Computed values

aqueous cleavage of the Si-O bond of Si(CH3)3-OSi(OH)3 (a cluster model of a silylated oxide or low-k film) by acid hydrolysis with H3O⁺, reactants plus 3 explicit H2O, etchant conc. 1 M, direct non-adduct route; PBE0-D3(BJ)/SMD//B3LYP-D4 (remark: this method missed its lab check; the change with temperature is unreliable; probably too high, as the hydronium must stay beside the bond); base-10 logarithm of the per-bond Eyring rate in s⁻¹ at 80 °C and an etchant concentration of 1 mol L⁻¹: -3.3; base-10 logarithm of the per-bond Eyring rate in s⁻¹ at 160 °C and an etchant concentration of 1 mol L⁻¹: -2.0
Ge-Ge bond-breaking attack of OH⁻(aq) on the GeH2(OH)-GeH3 cluster model of germanium, 3 added explicit waters, c(etchant) = 1 mol/L, along the associative path; ωB97M-V/C-PCM//B3LYP-D4 (remark: this method missed its lab check; the change with temperature is unreliable; ωB97M-V's barriers for Ge and SiGe are far above those from measured etch rates); base-10 logarithm of the per-bond Eyring rate in s⁻¹ at 80 °C and an etchant concentration of 1 mol L⁻¹: 2.1
aqueous cleavage of the B-O bond of B(OH)2-OSi(OH)3 (a cluster model of borosilicate glass) by water (helped by F⁻), 3 added explicit waters, c(etchant) = 1 mol/L, along the associative path; r2SCAN-D4/SMD//B3LYP-D4 (remark: this method missed its lab check; the change with temperature is unreliable); base-10 logarithm of the per-bond Eyring rate in s⁻¹ at 80 °C and an etchant concentration of 1 mol L⁻¹: 6.4
cleavage of the Si–O bond by aqueous OH⁻ in the Si(OSiH3)(OH)F-OSiH3 cluster model of SiO2, 3 added explicit waters, c(etchant) = 1 mol/L, along the associative path; DLPNO-CCSD(T)/CBS//B3LYP-D4 plus ωB97M-V/SMD solvation (remark: this method missed its lab check; the change with temperature is unreliable); base-10 logarithm of the per-bond Eyring rate in s⁻¹ at 80 °C and an etchant concentration of 1 mol L⁻¹: 2.4
the aqueous cleavage of the Si-C bond of Si(CH3)2(OH)-CH3 (a cluster model of a low-k organosilicate) by acid hydrolysis with H3O⁺, 3 further explicit waters, etchant at 1 mol/L, dissociative path; DLPNO-CCSD(T)/CBS//B3LYP-D4 plus ωB97M-V/SMD solvation (remark: this method missed its lab check; the change with temperature is unreliable; probably too high, as the hydronium must stay beside the bond); base-10 logarithm of the per-bond Eyring rate in s⁻¹ at 80 °C and an etchant concentration of 1 mol L⁻¹: -13.8; base-10 logarithm of the per-bond Eyring rate in s⁻¹ at 160 °C and an etchant concentration of 1 mol L⁻¹: -10.6
aqueous cleavage of the Si-O bond of Si(OSi(OH)3)(OH)2-OSi(OH)3 (a cluster model of SiO2) by water, associative reaction in pure water with 3 more waters included explicitly; LC-ωPBE-D3(BJ)/SMD//B3LYP-D4 (remark: this method missed its lab check; the change with temperature is unreliable); log10 of the Eyring rate constant per bond (s⁻¹) in pure water at 80 °C: -0.1; log10 of the Eyring rate constant per bond (s⁻¹) in pure water at 160 °C: 0.4
aqueous cleavage of the P-O bond of PO(OH)2-OSi(OH)3 (a cluster model of phosphosilicate glass) by F⁻, 3 added explicit waters, c(etchant) = 1 mol/L, along the associative path; LC-ωPBE-D3(BJ)/SMD//B3LYP-D4 (remark: this method missed its lab check; the change with temperature is unreliable); base-10 logarithm of the per-bond Eyring rate in s⁻¹ at 80 °C and an etchant concentration of 1 mol L⁻¹: -4.4
the aqueous cleavage of the Ti-N bond of TiF3-NH2 (a cluster model of the oxidised surface of a nitride of Ti) by F⁻, 3 further explicit waters, etchant at 1 mol/L, a path on which the metal first binds the new group; ωB97M-V/C-PCM//B3LYP-D4 (remark: this method missed its lab check; the change with temperature is unreliable; the metal has fewer neighbors than in many solids, so may react far more easily than its film; the metal may hold too few waters; ωB97M-V's barriers on metals are below measured ones); base-10 logarithm of the per-bond Eyring rate in s⁻¹ at 80 °C and an etchant concentration of 1 mol L⁻¹: 7.3
aqueous H3PO4 etch step on SiN_x (cage cluster Si4(NH)6, Si-N bond broken at corner Si(NH2)-NH, other corners H-passivated), reactants plus 3 explicit H2O, etchant conc. 1 M, direct non-adduct route; PBE0-D3(BJ)/SMD//B3LYP-D4 (remark: this method missed its lab check; the change with temperature is unreliable; ωB97M-V's Si-N barriers are far below those from measured etch rates); base-10 logarithm of the per-bond Eyring rate in s⁻¹ at 80 °C and an etchant concentration of 1 mol L⁻¹: 9.3; base-10 logarithm of the per-bond Eyring rate in s⁻¹ at 160 °C and an etchant concentration of 1 mol L⁻¹: 9.1
the aqueous cleavage of the Si-F bond of Si(OSiH3)(OH)2-F (a cluster model of fluorinated SiO2) by acid hydrolysis with H3O⁺, 3 further explicit waters, etchant at 1 mol/L, associative path; DLPNO-CCSD(T)/CBS//B3LYP-D4 plus ωB97M-V/SMD solvation (remark: this method missed its lab check; the change with temperature is unreliable; probably too high, as the hydronium must stay beside the bond); base-10 logarithm of the per-bond Eyring rate in s⁻¹ at 80 °C and an etchant concentration of 1 mol L⁻¹: -5.5; base-10 logarithm of the per-bond Eyring rate in s⁻¹ at 160 °C and an etchant concentration of 1 mol L⁻¹: -4.1
aqueous-phase scission of the yttrium–oxygen bond in Y(OH)F(H2O)-OY(OH)2(H2O) (a molecular model for Y2O3) by HF, 1 M etchant, 3 more waters treated explicitly, bond from the metal to the incoming group forms first; ωB97M-V/C-PCM//B3LYP-D4 (remark: this method missed its lab check; the change with temperature is unreliable; another path, with a much lower barrier, may be taken instead; the metal has fewer neighbors than in many solids, so may react far more easily than its film; the metal may hold too few waters; ωB97M-V's barriers on metals are below measured ones; forms with a further bridge, which can be much lower, were left out); base-10 logarithm of the per-bond Eyring rate in s⁻¹ at 80 °C and an etchant concentration of 1 mol L⁻¹: 1.9
reaction of H3O⁺(aq) with the SnO2 model cluster Sn(OH)3-OSn(OH)3 that hydrolyzes the Sn–O bond, 6 more waters included explicitly, 1 mol dm⁻³ etchant, proceeds by hydrolysis; r2SCAN-D4/SMD//B3LYP-D4 (remark: this method missed its lab check; the change with temperature is unreliable; the metal has fewer neighbors than in many solids, so may react far more easily than its film; the metal may hold too few waters; ωB97M-V's barriers on metals are below measured ones; forms with a further bridge, which can be much lower, were left out); base-10 logarithm of the per-bond Eyring rate in s⁻¹ at 80 °C and an etchant concentration of 1 mol L⁻¹: 6.3; base-10 logarithm of the per-bond Eyring rate in s⁻¹ at 160 °C and an etchant concentration of 1 mol L⁻¹: 7.6
Ga(OH)2(H2O)-OIn(OH)2(H2O) + HF reaction in water (Ga-O cleavage, cluster model of In, Ga, Zn or Sn oxide, e.g. IGZO, ITO), 1 M etchant, 3 more waters treated explicitly, bond from the metal to the incoming group forms first; PBE0-D3(BJ)/SMD//B3LYP-D4 (remark: this method missed its lab check; the change with temperature is unreliable; the metal has fewer neighbors than in many solids, so may react far more easily than its film; the metal may hold too few waters; ωB97M-V's barriers on metals are below measured ones; forms with a further bridge, which can be much lower, were left out); base-10 logarithm of the per-bond Eyring rate in s⁻¹ at 80 °C and an etchant concentration of 1 mol L⁻¹: 7.9
aqueous cleavage of the Si-O bond of SiH2(SiH3)-OH (a cluster model of silicon) by HF2⁻, 3 added explicit waters, c(etchant) = 1 mol/L, along the associative path; ωB97M-V/C-PCM//B3LYP-D4 (remark: this method missed its lab check; the change with temperature is unreliable); base-10 logarithm of the per-bond Eyring rate in s⁻¹ at 80 °C and an etchant concentration of 1 mol L⁻¹: 2.8
the aqueous cleavage of the Ga-O bond of [Ga(OH)3-OSi(OH)3]⁻ (a cluster model of a silicate of Ga) by H2O2 (keeping its O-O bond), 3 further explicit waters, etchant at 1 mol/L, a path on which the metal first binds the new group; PBE0-D3(BJ)/SMD//B3LYP-D4 (remark: this method missed its lab check; the change with temperature is unreliable; the metal has fewer neighbors than in many solids, so may react far more easily than its film; the metal may hold too few waters; ωB97M-V's barriers on metals are below measured ones; forms with a further bridge, which can be much lower, were left out); base-10 logarithm of the per-bond Eyring rate in s⁻¹ at 80 °C and an etchant concentration of 1 mol L⁻¹: 2.4
the aqueous cleavage of the Si-Si bond of Si(OH)3-SiH2OH (a cluster model of silicon) by HF, 3 further explicit waters, etchant at 1 mol/L, associative path; ωB97M-V/C-PCM//B3LYP-D4 (remark: this method missed its lab check; the change with temperature is unreliable); base-10 logarithm of the per-bond Eyring rate in s⁻¹ at 80 °C and an etchant concentration of 1 mol L⁻¹: -1.4